First-principles data

| formula | space group | functional | resistivity times mean free path along worst axis [×10⁻¹⁶ Ω m²] |
|---|---|---|---|
| monoclinic KLuAgTe3 | P2_1/m | r2SCAN+rVV10 | 957 |